First-principles data

Si(100)-(2×1), with one H on each dimer atom, band of the Si-H stretch of SiH bonded to three Si (3 modes per cell) at the reacting site before the step Si-H* + Hf(NEt2)4 → Si-Hf(NEt2)3* + HNEt2, 1.2 nm² cell by r2SCAN+rVV10 => mean length of the stretching bonds 1.493 Å, Cartesian force constant between the bond's two atoms (along the bond) 16.1 eV/Å²